Within r2SCAN meta-GGA, cleavage along a (001) plane doped with Mn at Mo sites in tetragonal MoSi2 (I4/mmm, tetragonal) (C11b structure, 2.44 Mn per nm² or 1 per 4 primitive cells of the plane, charge-neutral cell, cleaved between atomic planes 1.33 Å apart, Si-terminated on both sides) is found to have a max. atomic magnetic moment (rigid opening displacement δ = 0.25 Å) of 1.35 Bohr magnetons, a max. atomic magnetic moment (rigid opening displacement δ = 0.45 Å) of 1.51 Bohr magnetons, a max. atomic magnetic moment (rigid opening displacement δ = 0.55 Å) of 1.61 Bohr magnetons, a max. atomic magnetic moment (rigid opening displacement δ = 0.65 Å) of 1.70 Bohr magnetons, a max. atomic magnetic moment (rigid opening displacement δ = 0.9 Å) of 1.86 Bohr magnetons and a max. atomic magnetic moment (rigid opening displacement δ = 1.4 Å) of 2.52 Bohr magnetons.

A free-standing [010] NW (diameter 1.05 nm) of orthorhombic IrSi (Pnma, orthorhombic) (wire stoichiometry Ir10Si10, 20 atoms in the 1D unit cell) was studied in r2SCAN meta-GGA (remark: magnetic here, unlike the bulk, perhaps spuriously; functionals differ widely on its moments; its moments gain little, and may vanish with more k-points), where its max. site magnetic moment equals 0.22 Bohr magnetons, its minimum atomic magnetic moment m_min (negative when opposite to the largest moment) equals -0.04 Bohr magnetons and its summed site magnetic moments Σm_i per 20-atom cell equals 0.59 Bohr magnetons.